First-principles data

Formula & System & Functional & Remark & ²H quadrupole coupling constant C_Q [MHz] & Electric field gradient asymmetry parameter \\
\hline
low-density a-InGaZnO$_4$ (ρ = 4.75 g/cm³) & H atom (neighbours Zn at 1.68 Å (which has 3 O), In at 1.90 Å (5 O); nearest O at 2.69 and 2.79 Å) at interstitial H (charge -1; as H on metal; nearest metals Zn at 1.7 Å, In at 1.9 Å, In at 3.4 Å, Zn at 3.5 Å and Ga at 3.5 Å) & HSE06 on r²SCAN geometries & such values missed their lab check, which had only other elements; a learned potential made the glass; usually not the lowest form at this charge; includes a lasting rearrangement of the glass & 0.057 & 0.48 \\